[DFT-LDA] 3R-TaS2 [R3m]: electronic density of states near the Fermi level (within about 0.2 eV) = 0.732 states/eV per atom, average electron speed at the Fermi level = 2.901 10⁵ m/s, arithmetic mean of the Voigt and Reuss shear moduli = 39.10 GPa, polycrystalline Young's modulus (Hill) = 98.06 GPa, elastic stiffness constant C11 = 218.0 GPa, elastic stiffness constant C12 = 72.21 GPa
[r2SCAN meta-GGA] Co2HfSi2 [I4/mmm], +2.4% uniaxial strain along [001]: electronic density of states near the Fermi level (within about 0.2 eV) = 0.401 states/eV per atom
[PBE+SOC] Pd2GeSi [Pmc2_1], +5.4% shear deformation between [001] and [100]: electronic density of states near the Fermi level (within about 0.2 eV) = 0.286 states/eV per atom
[DFT (PBEsol)] Mg3ZnSe4 [Pm-3m] (remark: doubtful): electronic density of states near the Fermi level (within about 0.2 eV) = 0.036 states/eV per atom
[PBE+D4] SrAuSi3 [I4mm]: electronic density of states near the Fermi level (within about 0.2 eV) = 0.247 states/eV per atom
[vdW-DF-C09] divanadium nitride [P-31m], lattice fixed to that of Ta2N: electronic density of states near the Fermi level (within about 0.2 eV) = 0.902 states/eV per atom
[r2SCAN meta-GGA] Pt3PdGe4 [Pm], uniaxially strained by +2% along [010]: electronic density of states near the Fermi level (within about 0.2 eV) = 0.250 states/eV per atom, E_strain = 2.504 meV/atom, uniaxial stress (tension positive) = 2.524 GPa
[PBE+D4] CaIn2Si2 [P4mm], uniaxially strained by +0.5% along [001]: electronic density of states near the Fermi level (within about 0.2 eV) = 0.168 states/eV per atom, E_strain = 0.102 meV/atom, uniaxial stress (tension positive) = 0.281 GPa